| crystal | symmetry | system | theory | remark | result |
|---|---|---|---|---|---|
| Rh₃Ge₂ | P3̄m1 | point defect Al_Ge, substituted fraction x = 1/12 | N12 | doubtful: it includes the strain energy of another functional's geometry | substitution energy E_sub -0.16 eV |
| GaAl₂As₃ | Pm | - | PBEsol | - | bulk modulus 72 GPa |
| Y2AuCuSi2 | P-6m2 | - | r²SCAN | - | a-axis lattice constant 4.176 Å; cell parameter along the c axis 7.858 Å |
| Sr₆RhSb₂ | - | slab model of the (101̄0) surface, thickness ≈ 8 Å, indices referred to the ordered cell, Na substituted for the outermost Sr | HSE06 | - | theoretical energy gap 0.00 eV |
| LiYW₂O₈ (lithium yttrium tungstate) | P2/c | neutral point defect V_Li, 48-atom host supercell | r²SCAN | - | net spin magnetization integrated over the cell 1 Bohr magnetons; maximum local spin moment 0.244 Bohr magnetons |
| HfSn₂PtS₈ | P3m1 | neutral point defect V_Sn (site 1 of 2), 36-atom supercell, elemental reference states | vdW-DF | doubtful: it includes the strain energy of another functional's geometry | energy of formation 2.76 eV |
| CaCu₈As₄(101) slab | I4/m | 7.1 Å thick film | r²SCAN+rVV10 | doubtful: it includes the strain energy of another functional's geometry | surface formation energy 1.05 J/m² |
| TaNb₂VN₄ | P6̄m2 | - | EV93 | - | density of states within about 0.2 eV of the Fermi energy 0.130 states/eV per atom |